Computed values

Q: What does r²SCAN with semicore states give for a Zn atom (bonded to 4 O at 1.92 to 2.01 Å) in low-density amorphous InGaZnO4 (5.24 g/cm³) (quenched structure 1, no defects) (remark: such values missed their lab check; a learned potential made the glass; the sign means little, as η is near 1)?
A: The ⁶⁷Zn quadrupole coupling C_Q (eQV_zz/h) is 20.1 MHz.